[GGA-PBEsol] SiGe5C6 (space group P31m, no. 157), (10-10) slab, 9.5 Å film: ionisation energy = 4.6 eV
[r2SCAN+D3(BJ)-ATM] ordered Mg0.2Zn0.8O (space group I4/mmm, no. 139), (110) slab, 8.5 Å film: ionisation energy = 5.1 eV
[r²SCAN] YIn2GaN4 (yttrium indium gallium nitride) (space group Cm, no. 8), (010) slab, 8.9 Å film: ionisation energy = 4.5 eV
[rSCAN] InAl2PAs2 (space group Imm2), (100) surface, 8.2 Å film: ionisation energy = 5.6 eV
[r²SCAN] wolframite-type magnesium tungsten oxide, (010) slab, 11.5 Å film: ionisation energy = 7.3 eV
[r2SCAN+D3(BJ)] beta-InSe (space group P63/mmc), sheet, 1 layer: ionisation energy = 6.2 eV
[HSE06@PBE] ordered Ge0.8Si0.2 (space group C2/m, no. 12), (100) slab, 11.4 Å film, hydrogen-capped: ionisation energy = 4.9 eV
[PBE0@PBE] yttrium niobate (YNbO4) (space group P21, no. 4), (100) slab, 10.4 Å film: ionisation energy = 8.4 eV
[PBE+D3(BJ)] Sb2GaP2As (space group Cm, no. 8), 2D sheet, 1 layer (remark: doubtful): ionisation energy = 4.2 eV
[GGA-PBEsol] Cd2AsCl (space group R3m), (11-20) surface, 8.8 Å film: ionisation energy = 5.2 eV
[HSE06@PBE] ordered CdS0.25Se0.75 (space group Cm, no. 8), (010) slab, 6.5 Å film: ionisation energy = 6.5 eV
[r2SCAN+rVV10] zinc blende Si0.5Ge0.5 (space group F-43m, no. 216), (110) slab, 7.8 Å film, hydrogen-capped: ionisation energy = 4.7 eV